Computed values

Q: What does HSE06 give for NaTlCdS$_2$ (C2/m, No. 12)?
A: The calculated band-gap energy is 1.95 eV.